Computed values

baddeleyite (ZrO$_2$), pair made of a substitutional Al impurity at the Zr site and a substitutional Cl impurity at the O site, charge +1, spin 1/2, on the O site with 3 Zr at a mean 2.09 Å, about C1 symmetry, nucleus: Cl with 1 Al at 2.31 Å, 2 Zr at 2.52 to 2.55 Å and 1 O at 2.63 Å, part of the defect, 2.63 Å from the atom with the most spin by HSE06 (remark: this charge is never the stable one) -> ³⁵Cl NQCC 18.6 MHz, asymmetry parameter η 0.50, atomic spin population (Voronoi partitioning) 0.053 electrons, PAW-sphere s spin population of the atom 0.002 electrons, site-projected net spin of p character (PAW sphere) 0.045 electrons, d-projected spin magnetization within the atom's PAW sphere 0.001 electrons